First-principles data

tetragonal zinc titanium nitride (I-42d) by r2SCAN → formation energy -1.05 eV atom⁻¹
ScBr2Cl (Immm) by r²SCAN+rVV10 → formation energy -2.10 eV atom⁻¹
cubic UCo (I2₁3) by r2SCAN → formation energy -0.13 eV atom⁻¹
monoclinic Li₂Mn₂N₃ (C2/m) by r2SCAN → formation energy -0.54 eV atom⁻¹
tetragonal MgCoAlO₄ (P4₁22) by r²SCAN+U → formation energy -2.56 eV atom⁻¹
platinum cobaltate delafossite by r2SCAN → formation energy -1.08 eV atom⁻¹
tetragonal BaMg₂Ga₂N₄ (P4/m) by r2SCAN → formation energy -0.80 eV atom⁻¹
trechmannite (AgAsS₂) by r²SCAN+rVV10 → formation energy -0.18 eV atom⁻¹